Computed values

1. monazite-type CaO₄Se, (010) facet: r²SCAN specific surface energy 0.38 J m-2
2. Cu2CdSnTe2Se2 (C2), temperature: 300, grain: 20: r2SCAN+rVV10 phonon thermal conductivity κph in the direction where it is highest, from the Boltzmann equation with r2SCAN at 300 K 4.25 W/m-K, average lattice thermal conductivity κL at 300 K without isotope scattering (Boltzmann transport equation, r2SCAN) 3.99 W/m-K, proportion of heat-carrying phonon scattering due to four-phonon interactions in an r2SCAN BTE calculation at 300 K 17.6 %, r2SCAN BTE mean free path Λ50 at 50% thermal conductivity accumulation at 300 K 112.4 nm, lattice contribution to the thermal conductivity along a at 300 K (Boltzmann transport, r2SCAN functional) 3.72 W/m-K, lattice thermal conductivity along the b axis at 300 K (BTE, r2SCAN) 4.03 W/m-K
3. CaF₆Ni (R-3): r²SCAN bulk modulus K 28 GPa
4. AuO₃Se (P-1): HSE06+D3 theoretical Eg (direct) 2.71 eV, density 6.92 g cm⁻³, formation energy with respect to competing phases 50 meV per atom
5. NbPdTi₂ (P4/mmm): r2SCAN+rVV10 middle principal plasma frequency normalised by the highest 1, flat-surface solar absorptance 35 %, visible light transmission (VLT) at 200 nm film thickness 0.00 %, Q_LSP (−ε′/ε″) at 555 nm 0.40, reflectivity R(λ = 555 nm) 63 %, reflectance difference between polarizations at 555 nm 14 points
6. NiInF6 (R-3): r²SCAN (remark: the magnetic order is undecided) site magnetic moment (max.) 2.21 Bohr magnetons, volume magnetization μ0M 0.34 T, FM stabilisation energy against the most favourable competing order -1 meV per magnetic atom
7. Cd₂Mg₂SeTe₃ (C2): r2SCAN+rVV10 density 4.75 g cm⁻³, formation energy with respect to competing phases 42 meV per atom, cohesive energy 2.91 eV/atom
8. AlIn₂P₃ (I-4m2), (112) facet: r²SCAN specific surface energy 1.06 J m-2
9. C₃Ta₄ (C2/m), (31-1) facet: r²SCAN vacuum work function 3.69 eV
10. Bi₃CsSe₅ (Pnma): r2SCAN+rVV10 bulk modulus K 28 GPa
11. CaCu₂S₃SeSi (Cm): r²SCAN theoretical Eg (direct) 2.09 eV
12. ordered Sc₀.₂₅Al₀.₇₅N (Cm): r²SCAN phonon thermal conductivity κph in the direction where it is highest, from the Boltzmann equation with r2SCAN at 300 K 107.45 W/m-K
13. CeGaPt (Pnma): r2SCAN+rVV10 modulus of elasticity in shear 30 GPa, E 83 GPa
14. In7Te10 (R32): r2SCAN+rVV10 density 5.59 g cm⁻³, formation energy with respect to competing phases -2 meV per atom, cohesive energy 2.99 eV/atom
15. N₆Th₃U (R-3): r²SCAN ΔEf -1.83 eV/atom
16. HgLi₂Se₄Si (I-42m): HSE06 theoretical Eg (direct) 2.27 eV